rhodium (I4/mmm)
functional: GGA-PBEsol
mean density of states in a window of roughly ±0.2 eV centred on EF: 1.476 states/eV per atom
Fermi-surface average of vF: 5.287 10⁵ m/s

Ba4SrO5 (I4/m)
functional: MN15
theoretical minimum direct energy gap: 4.964 eV

titanium diselenide (Pbcn)
functional: r²SCAN
remark: without LO-TO splitting
highest optical phonon frequency at Γ: 322 cm⁻¹

Nb2Zr4B3C (C2)
functional: TM
ΔEf: -0.47 eV/atom

CaLi2As2 (P-3m1)
functional: BEEF-vdW
mean density of states in a window of roughly ±0.2 eV centred on EF: 0.662 states/eV per atom

Ca3Mg3Ge2O2 (Fmm2)
functional: r²SCAN
V/N: 18.0 Å^3/atom

Zn2PbSnS4 (P2/m)
functional: GGA-PBEsol
V/N: 20.0 Å^3/atom

MgBePb2As4 (I-4)
functional: HSE12s
theoretical minimum direct energy gap: 0.418 eV
orientationally averaged effective hole mass (harmonic average): 0.102 m_e

BaPbF4 (P4/mmm)
functional: LDA
theoretical band gap: 3.80 eV

B4NP2As (Cm)
functional: r²SCAN
remark: doubtful
average ε∞: 8.593
static refractive index n(0) averaged over directions: 2.931

FrPtCl6 (R-3m)
functional: r²SCAN
c33: 26.89 GPa
c44: 2.50 GPa
highest Γ-point phonon frequency of the simulation cell: 344.9 cm⁻¹
VRH Poisson's ratio: 0.388
polycrystalline longitudinal elastic wave velocity vl: 1.984 km/s
S-wave velocity of the polycrystalline material: 0.848 km/s

ScAgSSe (Cm)
functional: PBE0
theoretical band gap: 2.32 eV

Si (C2/m), +2% uniaxial strain along [100]
functional: GGA-PBEsol
remark: without LO-TO splitting
highest optical phonon frequency at Γ: 529 cm⁻¹
experimental value: unstrained Si (Fd-3m): highest zone-centre phonon = 523 cm⁻¹ (298 K, Raman scattering)

Zr2ReRh (P4/mmm)
functional: AM05
V/N: 17.2 Å^3/atom

Mg2LuAg (F-43m)
functional: vdW-DF-C09
V/N: 20.7 Å^3/atom

HfTaAlC (P-6m2)
functional: MACE-MPA-0 (machine-learned potential)
Hill-averaged shear modulus GH: 97.02 GPa
modulus of elasticity (Hill average): 242.5 GPa
c11: 309.0 GPa
c12: 109.5 GPa
c13: 98.83 GPa
c33: 235.1 GPa